DFT results

r²SCAN run on CS₂Y₄ (Cmmm), (201) surface, Y termination above Y₂CS₂ finished: work function = 2.50 eV